{"formula": "alpha-Al2O3", "sg": "R-3c", "case": "As on O's site, neutral, 1 unpaired electron, 1e20 defects/cm³, 300 K, relaxation-time approximation", "xc": "HSE06 (partly with r2SCAN force constants) + T-matrix and Boltzmann transport", "remark": "the same calculation in r2SCAN missed its lab check; leaves out scattering by the defect's spin or reorientation", "phonon frequency at 50% cumulative lattice thermal conductivity [THz]": 4.1, "phonon MFP Λ at κ_cum/κL = 50% [nm]": 37}
{"formula": "zinc-blende BP", "case": "H-for-P substitution, q = -1, S = 1/2, H relaxed off-site, no electron-phonon scattering, defect density 1e20 cm⁻³, RTA at 300 K", "xc": "HSE06 (partly with r2SCAN force constants) + T-matrix and Boltzmann transport", "remark": "the same calculation in r2SCAN missed its lab check on dopants that give free carriers; leaves out scattering by the defect's spin or reorientation; from a small supercell, whose images affect the defect strongly", "phonon frequency at 50% cumulative lattice thermal conductivity [THz]": 3.2, "phonon MFP Λ at κ_cum/κL = 50% [nm]": 750}
{"formula": "InAs (indium arsenide)", "case": "Pb-for-In substitution, q = +1, defect density 1×10²⁰ cm⁻³, RTA at 300 K, without phonon-carrier scattering", "xc": "HSE06 (partly with r2SCAN force constants) + T-matrix and Boltzmann transport", "remark": "the same calculation in r2SCAN missed its lab check on dopants that give free carriers; the defect's scattering is probably a little low", "phonon frequency at 50% cumulative lattice thermal conductivity [THz]": 1.0, "phonon MFP Λ at κ_cum/κL = 50% [nm]": 420}
{"formula": "ZnInGaO4", "sg": "R3m", "case": "Gd on In's site, ordered model, neutral, 1e20 defects/cm³, 300 K, relaxation-time approximation", "xc": "r2SCAN + T-matrix and Boltzmann transport", "remark": "this method missed its lab check; the real, disordered material conducts heat much less well", "phonon frequency at 50% cumulative lattice thermal conductivity [THz]": 1.7, "phonon MFP Λ at κ_cum/κL = 50% [nm]": 190}
{"formula": "4H-SiC", "sg": "P63mc", "case": "interstitial Cl, 4H polytype, charge +1, no free-carrier scattering, 1e20 defects/cm³, 300 K, relaxation-time approximation", "xc": "r2SCAN + T-matrix and Boltzmann transport", "remark": "this method missed its lab check on dopants that give free carriers; the defect's scattering is probably a little low", "phonon frequency at 50% cumulative lattice thermal conductivity [THz]": 2.6, "phonon MFP Λ at κ_cum/κL = 50% [nm]": 1500}
{"formula": "cubic In2O3", "case": "interstitial Ni, within the relaxation time approximation at 300 K, 1 × 10^20 defects per cm^3, each with charge +2 and 2 unpaired electrons, no scattering by free carriers", "xc": "r2SCAN + T-matrix and Boltzmann transport", "remark": "this method missed its lab check on dopants that give free carriers; the defect's scattering is probably a little low; leaves out scattering by the defect's spin or reorientation", "phonon frequency at 50% cumulative lattice thermal conductivity [THz]": 1.3, "phonon MFP Λ at κ_cum/κL = 50% [nm]": 130}
{"formula": "wurtzite GaN", "sg": "P63mc", "case": "interstitial As, charge +3, no free-carrier scattering, 1e20 defects/cm³, 300 K, relaxation-time approximation", "xc": "HSE06 (partly with r2SCAN force constants) + T-matrix and Boltzmann transport", "remark": "the same calculation in r2SCAN missed its lab check on dopants that give free carriers; the defect's scattering is probably a little low", "phonon frequency at 50% cumulative lattice thermal conductivity [THz]": 1.5, "phonon MFP Λ at κ_cum/κL = 50% [nm]": 1400}
{"formula": "GaP (gallium phosphide)", "case": "interstitial As, q = -1, defect density 1×10²⁰ cm⁻³, RTA at 300 K, without phonon-carrier scattering", "xc": "HSE06 (partly with r2SCAN force constants) + T-matrix and Boltzmann transport", "remark": "the same calculation in r2SCAN missed its lab check on dopants that give free carriers; the defect's scattering is probably a little low; from a small supercell, whose images affect the defect strongly", "phonon frequency at 50% cumulative lattice thermal conductivity [THz]": 1.2, "phonon MFP Λ at κ_cum/κL = 50% [nm]": 290}
{"formula": "zinc-blende GeSi", "sg": "F-43m", "case": "Mg on Si's site, ordered model, neutral, 2 unpaired electrons, 1e20 defects/cm³, 300 K, relaxation-time approximation", "xc": "HSE06 (partly with r2SCAN force constants) + T-matrix and Boltzmann transport", "remark": "the same calculation in r2SCAN missed its lab check; leaves out scattering by the defect's spin or reorientation; the change in the bonds probably reaches beyond the atoms calculated; rough, as its electronic state depends on the k-points; the real, disordered material conducts heat much less well", "phonon frequency at 50% cumulative lattice thermal conductivity [THz]": 1.3, "phonon MFP Λ at κ_cum/κL = 50% [nm]": 870}
{"formula": "AlN (aluminum nitride)", "case": "Cr-for-Al substitution, within the relaxation time approximation at 300 K, 1 × 10^20 defects per cm^3, each with charge -1 and 4 unpaired electrons, no scattering by free carriers", "xc": "r2SCAN + T-matrix and Boltzmann transport", "remark": "this method missed its lab check on dopants that give free carriers; the defect's scattering is probably a little low; leaves out scattering by the defect's spin or reorientation", "phonon frequency at 50% cumulative lattice thermal conductivity [THz]": 5.6, "phonon MFP Λ at κ_cum/κL = 50% [nm]": 86}
{"formula": "ZnTe (zinc telluride)", "case": "Ge-for-Te substitution, q = -2, defect density 1×10²⁰ cm⁻³, RTA at 300 K, without phonon-carrier scattering", "xc": "HSE06 (partly with r2SCAN force constants) + T-matrix and Boltzmann transport", "remark": "the same calculation in r2SCAN missed its lab check on dopants that give free carriers; the defect's scattering is probably a little low; the change in the bonds probably reaches beyond the atoms calculated", "phonon frequency at 50% cumulative lattice thermal conductivity [THz]": 0.92, "phonon MFP Λ at κ_cum/κL = 50% [nm]": 440}
{"formula": "Si", "case": "interstitial Cu, charge state q = 0, spin S = 1/2, defect density 1×10²⁰ cm⁻³, relaxation time approximation at 300 K", "xc": "HSE06 (partly with r2SCAN force constants) + T-matrix and Boltzmann transport", "remark": "the same calculation in r2SCAN missed its lab check; leaves out scattering by the defect's spin or reorientation", "phonon frequency at 50% cumulative lattice thermal conductivity [THz]": 2.7, "phonon MFP Λ at κ_cum/κL = 50% [nm]": 280}
{"formula": "wurtzite BeO", "sg": "P63mc", "case": "As-for-O substitution, charge state q = 0, spin S = 1/2, defect density 1×10²⁰ cm⁻³, relaxation time approximation at 300 K", "xc": "PBEsol (partly with r2SCAN force constants) + T-matrix and Boltzmann transport", "remark": "the same calculation in r2SCAN missed its lab check; leaves out scattering by the defect's spin or reorientation; from a small supercell, whose images affect the defect strongly; rough, as an atom is too loosely held to be harmonic", "phonon frequency at 50% cumulative lattice thermal conductivity [THz]": 11, "phonon MFP Λ at κ_cum/κL = 50% [nm]": 27}
{"formula": "AlSb (aluminum antimonide)", "case": "Ge-for-Al substitution, BTE-RTA, T = 300 K, n_def = 1 × 10^20 cm^-3, charge q = -1, Ge relaxed into a vacancy–Ge_i-like complex, phonon–electron scattering omitted", "xc": "PBEsol (partly with r2SCAN force constants) + T-matrix and Boltzmann transport", "remark": "the same calculation in r2SCAN missed its lab check on dopants that give free carriers; the defect's scattering is probably a little low; from a small supercell, whose images affect the defect strongly", "phonon frequency at 50% cumulative lattice thermal conductivity [THz]": 0.81, "phonon MFP Λ at κ_cum/κL = 50% [nm]": 540}
{"formula": "zinc-blende GaSb", "sg": "F-43m", "case": "W on Ga's site, charge +1, 2 unpaired electrons, no free-carrier scattering, 1e20 defects/cm³, 300 K, relaxation-time approximation", "xc": "PBEsol (partly with r2SCAN force constants) + T-matrix and Boltzmann transport", "remark": "the same calculation in r2SCAN missed its lab check on dopants that give free carriers; the defect's scattering is probably a little low; leaves out scattering by the defect's spin or reorientation; the host's gap nearly or wholly closes in this functional", "phonon frequency at 50% cumulative lattice thermal conductivity [THz]": 0.93, "phonon MFP Λ at κ_cum/κL = 50% [nm]": 320}
{"formula": "ZnO (zinc oxide)", "case": "Pd-for-Zn substitution, within the relaxation time approximation at 300 K, 1 × 10^20 defects per cm^3, each with charge +1 and 3 unpaired electrons, no scattering by free carriers", "xc": "HSE06 (partly with r2SCAN force constants) + T-matrix and Boltzmann transport", "remark": "the same calculation in r2SCAN missed its lab check on dopants that give free carriers; the defect's scattering is probably a little low; leaves out scattering by the defect's spin or reorientation", "phonon frequency at 50% cumulative lattice thermal conductivity [THz]": 1.8, "phonon MFP Λ at κ_cum/κL = 50% [nm]": 170}